formula & symmetry & method & remark & energy of mixing from Ca2VO4 and Zn2VO4 in the Fd-3m structure [meV/atom] \\
\hline
Ca$_3$ZnV$_2$O$_8$ & No. 166 & PBEsol & doubtful: the cell and its end members may not have kept one structure & 9.281 \\